Calculated properties

## gaseous Ir(EtCp)(CO), name: carbonyl(ethylcyclopentadienyl)iridium
ωB97M-V without VV10//ωB97X-D3(BJ) results
remark: a ground state's spin is unsure
dipole moment: 3.21 D

## interstitial H near the interface of pseudomorphic Si0.5Ge0.5 on Si(001), depth 4.1 Å in Si (interface 1), bonded to 2 Si in charge state +1 and to 1 Si in charge state -1
r2SCAN results
remark: one site in one model; the same calculation in HSE06 missed its lab check
effective correlation energy U (charge 0): -0.11 eV

## polar orthorhombic HfO2 (Pca21), interstitial H atom (H_i), μ_tot(q = +1) = 0 μB, μ_tot(q = 0) = 1 μB
r2SCAN + one-dimensional multiphonon theory with HSE06 coupling results
remark: one charge is never the lowest (negative U); from an extrapolated curve; other routes probably dominate; near or past the s-wave limit, so it only shows fast capture; such values missed their lab check badly, and real capture can be far faster
direct multiphonon capture cross-section at 300 K (electron capture at charge +1): 9.6e-17 cm²

## (110) surface of MgF2, ligand transfer F* + Hhfac → hfac* + HF, which hands hfac to a top Mg atom (originally bonded to 5 F), surface unit cell of 1.58 nm²
HSE06-D3(BJ)//r2SCAN+rVV10 results
remark: r2SCAN+rVV10 missed its lab check on barriers; a lower path may exist; the product has a lower form; the products lie above the transition state; the saddle covers only part of the step
overall barrier (largest rise from any state to a later one, desorption included): 1.54 eV

## gas-phase ion-pair formation e⁻ + Ru(acac)2(CO) → Ru(acac)(CO)⁺ + acac⁻ + e⁻, acac: acetylacetonato
r2SCAN-D4//ωB97X-D3(BJ) results
remark: not checked against measurements
thermochemical threshold energy at 0 K: 8.25 eV

## amorphous InGaZnO4, Zn atom (bonded to 4 O; 3.72 Å from the defect) at an O vacancy (charge +2; the missing O was bonded to 3 In and 1 Zn; nearest metals In at 2.2 Å, Zn at 2.3 Å, In at 2.4 Å, In at 2.6 Å and Ga at 3.1 Å)
r2SCAN results
remark: not checked against measurements; a learned potential made the glass; without the cell's charged background, about 0.2 eV higher per unit of positive charge; with the core hole its sign may differ
initial-state Zn 1s binding-energy shift (relative to its element's mean in the defect-free film): 0.41 eV
initial-state Zn 1s binding-energy shift (relative to the same atom without the defect): 0.33 eV

## a-In-Ga-O (cation ratio In:Ga = 1:1), Ga atom (neighbours O at 1.87, 1.87 and 1.89 Å; H at 1.56 Å; nearest metal Ga at 3.18 Å; 1.56 Å from the defect) at interstitial H (charge -1; as H on metal; nearest metals Ga at 1.6 Å, Ga at 2.5 Å, Ga at 2.5 Å, In at 2.9 Å and Ga at 3.2 Å)
HSE06 on r2SCAN geometries results
remark: such values missed their lab check; a learned potential made the glass; usually not the lowest form at this charge
quadrupole coupling C_Q of ⁷¹Ga: -20.4 MHz
field-gradient asymmetry η: 0.31

## H-terminated Si(100)-(2×1) (one H per dimer atom), band of the rock of CH3 bonded to C (mixed with the C-C stretch of CH2 bonded to C and Si; C-C stretch of CH3 bonded to C; the 2nd highest in wavenumber of 3 such; one mode per cell) at the reacting site after the step Si-H* + Si(nPr)Cl3 → Si-Si(nPr)Cl2* + HCl, 1.2 nm² supercell
PBEsol results
remark: the product may have lower forms
harmonic wavenumber: 889 cm-1